First-principles data

Within r2SCAN-L, orthorhombic HfTi$_{2}$Rh$_{2}$NiAl$_{3}$ (#38) is found to have a ΔE$_{f}$ of -0.7 eV atom⁻¹.
AgAuIn4 (P4/mmm) was studied in r²SCAN, where its density equals 8.842 g/cm³, its mean nearest-neighbor separation equals 2.854 angstrom, its average distance from Au to its 8 nearest neighbors equals 2.853 angstrom and its average distance from Ag to its 8 nearest neighbors equals 2.860 angstrom.
Within PET-OMAD-S (machine-learned potential), wurtzite AlN (#186) (-2% strain applied along the [0001] axis) is found to have an E$_{strain}$ of 4.121 meV/atom and a σ (uniaxial, tension positive) of -5.925 GPa.
Fe2NiB2 (P2/m) was studied in GGA-PBEsol, where its calculated E$_{gap}$ equals 0.0 eV.
orthorhombic Hf$_{3}$Ti$_{2}$In (#65) was studied in HISS, where its mean atomic volume equals 21 Å3/atom.
Within MACE-MPA-0 (machine-learned potential), trigonal Pd$_{2}$AuSbSn (#156) is found to have a mean atomic volume of 20 Å3/atom.
Within GGA-PBEsol, rhombohedral RaCaSe$_{2}$ (#166) is found to have a static dielectric constant ε$_{0}$ of 13.
Within r²SCAN, monoclinic Al$_{3}$W$_{2}$Mo (#10) is found to have a min. optical phonon freq. at Γ (imag. as negative) of 68.51 1/cm.
monoclinic Rb$_{4}$HClBr$_{2}$ (#10) (-1% strain applied along the [001] axis) was studied in r²SCAN (remark: without LO-TO splitting), where its highest-frequency Γ mode without LO–TO splitting equals 463 1/cm.
tetragonal Pb$_{2}$GeS$_{2}$Se (#139) (with the lattice vectors of Pb$_{2}$SnS$_{2}$Se) was studied in r²SCAN, where its calculated direct gap E$_{g}$,dir equals 0.825 eV.
Within AM05, LaPdP (F-43m) is found to have a ΔE$_{f}$ of -1.0 eV atom⁻¹.
trigonal NaAgZnS$_{2}$ (#156) was studied in LDA (remark: doubtful: it includes the strain energy of another functional's geometry), where its ΔE$_{f}$ equals -0.6 eV atom⁻¹.
Within r²SCAN, orthorhombic Zr$_{4}$Nb$_{4}$Al$_{3}$Ga (#38) is found to have a min. optical phonon freq. at Γ (imag. as negative) of 21.66 1/cm.
Within HSE06+D3(BJ), 3R-NbSe$_{2}$ (-1.5% strain applied along the [11-20] axis) is found to have a calculated E$_{gap}$ of 0.0 eV. In experiments on unstrained NbSe2 (trigonal prismatic polymorph), the band gap is 0 eV (a metal, no gap).
LaO6SbSn (P312) was studied in DD-r2SCANH, where its calculated E$_{gap}$ equals 6.4 eV.
Within TM, monoclinic GaAlNSb (#9) is found to have a m$_{e}$* of 0.10 m_0.
orthorhombic GaAlB$_{2}$N$_{4}$ (#38) (-2.25% biaxial (001) strain at constant perpendicular cell length) was studied in GGA-PBEsol, where its min. optical phonon freq. at Γ (imag. as negative) equals 193.1 1/cm.
CsNaIn2O2 (Cm) was studied in r2SCAN+D3(BJ), where its harmonic mean of the directional hole effective masses equals 2.380 m_0.
LN-type ZnSnO$_{3}$ was studied in GGA-PBEsol (remark: doubtful), where its mean clamped-ion dielectric constant equals 4.955 and its long-wavelength index of refraction (isotropic average) equals 2.226.
Within r²SCAN, rock-salt SnP (Fm-3m) is found to have a C$_{44}$ of 37.26 GPa, a polycrystalline Poisson's ratio ν (Hill average) of 0.256, a v$_{L}$ (polycrystal) of 4.994 km/s, a v$_{t}$ (polycrystal) of 2.862 km/s and a θ$_{D}$^el of 341.0 K.
Within WC, trigonal Ca$_{2}$Cu$_{3}$ (#164) is found to have a ΔE$_{f}$ of 0.0 eV atom⁻¹.
Within PBEsol+DMFT, orthorhombic Ti$_{3}$NbCN$_{3}$ (#25) is found to have a maximum long-time d-shell magnetic moment in the paramagnetic phase of 0.108 μB, a largest unscreened (instantaneous) d-shell local moment of 1.622 μB and a quasiparticle mass enhancement of 1.150.
tetragonal VAu$_{4}$ (#139) ((001) plane strained biaxially by -3%) was studied in r2SCAN-L, where its density of states N(E) averaged over approximately E$_{F}$ ± 0.2 eV equals 0.627 states/eV per atom and its mean in-plane stress (negative in compression) equals -4.158 GPa.
Nb2WRuC4 (P3m1) was studied in HSE (remark: doubtful: it includes the strain energy of another functional's geometry), where its ΔE$_{f}$ equals 0.0 eV atom⁻¹.